| formula | space group | case | functional | remark | result |
|---|---|---|---|---|---|
| SnSi6C7 | R3m, No. 160 | (11-20)-plane biaxial strain: +1% | GFN1-xTB (tight binding) | doubtful | electron effective mass 0.75 m_e |
| MoReS4 | - | free-standing 2D crystal | PBE | - | density of states within about 0.2 eV of the Fermi level 0.489 states/eV per atom |
| MgCdZnS3 | P3m1, No. 156 | - | MACE-MPA-0 (machine-learned potential) | - | formation energy -0.94 eV/atom |
| In3GaAs3Sb | Amm2, No. 38 | - | LDA | without LO-TO splitting | highest zone-center phonon 223 cm-1 |
| CuSnO2 | P4mm, No. 99 | - | LDA | - | density of states within about 0.2 eV of the Fermi level 0.375 states/eV per atom; mean Fermi velocity 3.772 10⁵ m/s |
| Ge3Si | P-4m2 | - | vdW-DF-cx | - | formation energy 0.01 eV/atom |
| wurtzite CdS | - | - | CHGNet 0.3.0+D3(BJ) (machine-learned potential) | - | lowest optical phonon at the zone centre (negative if imaginary) 63.33 cm⁻¹ |
| HfZr2TiN4 | Imm2, No. 44 | (001)-plane biaxial strain: +0.75% | PET-MAD-S 1.6 (machine-learned potential) | - | volume 11.4 Å³/atom |
| YSc4N5 | C2/m, No. 12 | - | PET-OMat-S (machine-learned potential) | without LO-TO splitting | highest zone-center phonon 601 cm-1 |
| LuGaAl2S6 | R3, No. 146 | - | PET-MAD-S 1.6 (machine-learned potential) | - | volume 19.1 Å³/atom |
| CdI2-type PdTe2 | - | under 6 GPa | r2SCAN | - | change in volume -8.237 % |
| cubic SrTiO3 | - | +0.8% uniaxial strain parallel to [111] | PBEsol | - | energy relative to the unstrained cell 0.581 meV/atom; uniaxial stress, positive in tension 2.238 GPa |
| ZrSiC2 | P3m1 | - | PW91 | - | formation energy -0.10 eV/atom |
| Al5C3N | P63/mmc | +2% uniaxial strain along [0001] | PBEsol | - | static dielectric constant 21.2 |
| Cu2PbNP | P4/mmm | at 6 GPa | LDA+SOC | - | calculated band gap 0.00 eV |
| CoRhAl2 | P4/mmm | - | PBE | - | density of states within about 0.2 eV of the Fermi level 0.332 states/eV per atom; mean Fermi velocity 3.755 10⁵ m/s; spin polarisation near the Fermi level 33.28 %; shear modulus (Hill average) 107.0 GPa; Young's modulus (Hill average) 269.3 GPa; elastic constant C11 295.8 GPa |